Computed values

| Formula | Symmetry | System | Method | Remark | Result |
|---|---|---|---|---|---|
| Cmce BaSiN2 (010) with a Fm-3m platinum (110) overlayer | - | - | r2SCAN+rVV10 | - | shortest distance across the interface 3.25 Å; potential step due to the interface dipole 3.57 eV |
| 4H-SiC covered by ZrO1.22N0.52 | - | - | DFT-r2SCAN | a learned potential made the glass | insulator mass density ρ 5.44 g cm⁻³; insulator's high-frequency relative permittivity ε∞ 5.66 |
| P63/mcm Y5Si3 (10-10)/Fm-3m magnesium oxide (100) Schottky contact | - | - | r2SCAN+rVV10 with HSE06 band edges | this method failed a lab check: a barrier's change between two metals on one substrate | electron barrier height 2.41 eV; hole barrier height 4.29 eV |
| Fm-3m CaF2(111) on Pnma MoO3(100), fit 2 | - | - | r2SCAN+rVV10 with HSE06 band edges | - | valence band offset ΔEv (positive if lower in MoO3) -0.385 eV; conduction band offset ΔEc (positive if lower in MoO3) 5.90 eV |
| R-3c gallium fluoride (01-12) deposited on I-42d copper indium diselenide (101) | - | - | r2SCAN+rVV10 with HSE06 band edges | - | valence band offset ΔEv (positive if lower in CuInSe2) -5.80 eV; conduction band offset ΔEc (positive if lower in CuInSe2) 1.22 eV |
| gallium/gallium phosphide (001) | - | - | r2SCAN with HSE06 band edges | this method failed a lab check: a barrier's change between two contacts on one III–V crystal; this method failed a lab check: a barrier's change between two nitrides or other such compounds on Si or Ge | electron barrier height 1.30 eV; hole barrier height 0.935 eV |
| Pm-3m KMgF3(100) on R-3m Al4C3(0001) | - | - | r2SCAN+rVV10 with HSE06 band edges | - | valence band offset ΔEv (positive if lower in Al4C3) -5.62 eV; conduction band offset ΔEc (positive if lower in Al4C3) 2.03 eV |
| orthorhombic PTi3 | Pnma | - | DFT-r2SCAN | - | ΔHf -0.89 eV/atom |
| P6/mmm tantalum diboride (10-11)/P2/c indium niobate (110) Schottky contact | - | - | r2SCAN+rVV10 with HSE06 band edges | this method failed a lab check: a barrier's change between two metals on one substrate | electron barrier height 0.910 eV; hole barrier height 3.96 eV |
| tetragonal Be2OsRe3Zr3 (103) surface | P4322 | - | DFT-r2SCAN | - | surface energy σ 2.72 J/m2 |
| F-43m boron arsenide (111)B with a Fm-3m calcium (111) overlayer | - | - | r2SCAN+rVV10 | this method failed a lab check: work of separation | work of separation 2.24 J/m2 |
| Y3Ni2IrAl3 | P-62m | partner: Mg(0001) | DFT-r2SCAN | - | adhesion work on the Mg(0001) surface (r2SCAN meta-GGA) 1.82 J/m2 |
| F-43m boron nitride (110) with a P63/mmc sodium antimonide (10-11) overlayer | - | - | r2SCAN+rVV10 | - | work of separation 0.506 J/m2; shortest distance across the interface 2.47 Å; potential step due to the interface dipole -1.70 eV |
| R-3m BaNiF6(10-10) on P21/c LaVO4(001) | - | - | r2SCAN+rVV10 | - | work of separation 0.817 J/m2; shortest distance across the interface 2.63 Å; potential step due to the interface dipole -0.0559 eV |
| I41/a SrZnF4 (001) with a Pm-3m strontium titanate (100) overlayer | - | - | r2SCAN+rVV10 | - | work of separation 1.35 J/m2; shortest distance across the interface 2.05 Å; potential step due to the interface dipole -0.298 eV |
| F-43m silver iodide (100) with an I4/mmm indium (001) overlayer | - | - | r2SCAN+rVV10 | this method failed a lab check: work of separation | work of separation 0.477 J/m2 |
| P-31m lead metaantimonate (11-20) with a P212121 barium metasilicate (001) overlayer | - | - | r2SCAN+rVV10 | - | work of separation 1.16 J/m2; shortest distance across the interface 2.09 Å; potential step due to the interface dipole -2.60 eV |
| hexagonal ordered Ta0.5Nb0.5N | P-6m2 | partner: Zn(0001), face: (0 0 1) | a learned potential, on a structure that it relaxed and DFT didn't | - | ML force field W_adh for the interface with Zn(0001) (MLFF-optimised structure, not re-optimised by DFT) 3.56 J/m2 |
| Ia-3 lutetium oxide (110) with a F-43m zinc sulfide (110) overlayer | - | - | r2SCAN+rVV10 | - | work of separation 1.53 J/m2; shortest distance across the interface 1.94 Å; potential step due to the interface dipole 2.66 eV |
| Fm-3m sodium selenide (111) deposited on P-3m1 BaMg2Bi2 (0001), coincidence cell 2 | - | - | r2SCAN+rVV10 with HSE06 band edges | - | valence band offset ΔEv (positive if lower in BaMg2Bi2) -2.44 eV |
| tetragonal Be2HfNi4Si2 | P4/mmm | - | DFT-r2SCAN | - | mass per unit volume 8.00 g cm⁻³; energy relative to competing phases 44 meV/atom; cohesive energy 5.26 eV/atom; electronic DOS g(EF) 0.49 per eV per atom |
| CaGeN2 | I-42d | - | DFT-r2SCAN | - | incompressibility 126 GPa |
| Fm-3m MgO(100) on Pmmm KAuO2(010) | - | - | r2SCAN+rVV10 with HSE06 band edges | - | valence band offset ΔEv (positive if lower in KAuO2) -1.53 eV; conduction band offset ΔEc (positive if lower in KAuO2) 2.27 eV |
| Fm-3m SrF2(110) on P4/nmm LaOF(100), fit 2 | - | - | r2SCAN+rVV10 | - | work of separation 1.72 J/m2; shortest distance across the interface 2.50 Å; potential step due to the interface dipole -0.119 eV |
| Pnma LaYO3(100) on R-3m KErS2(10-14) | - | - | r2SCAN+rVV10 | - | work of separation 1.00 J/m2; shortest distance across the interface 2.13 Å; potential step due to the interface dipole -0.127 eV |
| P42/mnm tin dioxide (100) with a Pm-3m Ti3AlN (100) overlayer, coincidence cell 3 | - | - | r2SCAN+rVV10 | this method failed a lab check: work of separation | work of separation 3.86 J/m2 |
| P63/mmc thulium (0001)/Fm-3m strontium sulfide (100) Schottky contact | - | - | r2SCAN+rVV10 with HSE06 band edges | this method failed a lab check: a barrier's change between two metals on one substrate; 4f levels left out | electron barrier height 0.356 eV; hole barrier height 3.06 eV |
| Fd-3m zinc aluminate (110) deposited on I4/m barium calcium tungstate (112) | - | - | r2SCAN+rVV10 with HSE06 band edges | - | valence band offset ΔEv (positive if lower in Ba2CaWO6) -0.391 eV; conduction band offset ΔEc (positive if lower in Ba2CaWO6) 1.40 eV |
| P-3m1 SrMg2As2 (0001) with a Fm-3m sodium fluoride (100) overlayer | - | - | r2SCAN+rVV10 | - | work of separation 0.486 J/m2; shortest distance across the interface 2.03 Å; potential step due to the interface dipole -1.77 eV |
| Fm-3m cadmium fluoride (110) with a P6/mmm tantalum diboride (10-11) overlayer | - | - | r2SCAN+rVV10 | this method failed a lab check: work of separation | work of separation 1.37 J/m2 |
| Fm-3m rubidium oxide (111) with a P63/mmc Ti2InN (0001) overlayer | - | - | r2SCAN+rVV10 | this method failed a lab check: work of separation | work of separation 0.523 J/m2 |
| Cmc21 disilicon dinitride oxide (110) with a P-31m ditantalum nitride (10-10) overlayer | - | - | r2SCAN+rVV10 | this method failed a lab check: work of separation | work of separation 3.58 J/m2 |